Within HSE, Pb on the Zr site (Pb_Zr) in hafnium zirconium oxide HfZrO4 (P-1, triclinic) (ordered phase of the alloy) (remark: this charge state isn't settled) is found to have a distance from the Pb atom to its nearest neighbour, O (charge +2) of 2.07 Å, a displacement of the Pb atom from the lattice site (charge +2) of 0.22 Å, a distance from the Pb atom to its nearest neighbour, O (charge 0) of 2.10 Å, a displacement of the Pb atom from the lattice site (charge 0) of 0.04 Å, a distance from the Pb atom to its nearest neighbour, O (charge -2) of 2.25 Å and a displacement of the Pb atom from the lattice site (charge -2) of 0.11 Å.